DFT results

Task: estimate the HSE06 with spin–orbit coupling result for In0.5625Ga0.4375As/In0.5625Al0.1875Ga0.25As on InP(001).
Answer: barrier height for electrons going from In0.5625Ga0.4375As to In0.5625Al0.1875Ga0.25As 0.180 eV, barrier height for holes going from In0.5625Ga0.4375As to In0.5625Al0.1875Ga0.25As 0.101 eV, calculated band gap of In0.5625Ga0.4375As 0.601 eV and calculated band gap of In0.5625Al0.1875Ga0.25As 0.882 eV

Q: What does r²SCAN with HSE06 band edges give for Hf on Ge(110)?
A: The ΦBn is 0.470 eV and the ΦBp is 0.183 eV.
When Hf on Ge is measured, the Schottky barrier for electrons is 0.64 eV (300 K, n-type, highest reported value).

Task: estimate the r²SCAN+rVV10 result for tetragonal CuAlS2 (101) on top of monoclinic In2Ge2O7 (010).
Answer: separation work 1.09 J m-2, closest atomic contact across the interface 1.76 Å and interface dipole potential step ΔV 0.456 eV

Task: estimate the r²SCAN+rVV10 result for P-4m2 CdZnTe2(112) [zincblende (110)] on Cc Cu2SiS3(010).
Answer: separation work 0.277 J m-2, closest atomic contact across the interface 2.42 Å and interface dipole potential step ΔV -0.270 eV